## unsupported (101) nanosheet comprising 8 cationic layers of orthorhombic Pca21-HfO2, polar c axis, 1 O replaced with Cl (2 Cl per O) on each face of a 36 Å² surface cell
LDA on r2SCAN+rVV10 geometries results
remark: not checked against measurements; includes the effect of the field from its faces' net charge; it may have no barrier to the lower form; only metastable
surface excess energy per unit area, averaged over the top and bottom surfaces and referenced to the crystal and free HCl and H2O at 0 K: 1.010 J/m^2
E − E_ref (ref.: bulk monoclinic P21/c with isolated HCl and H2O at 0 K): 335.4 meV per cation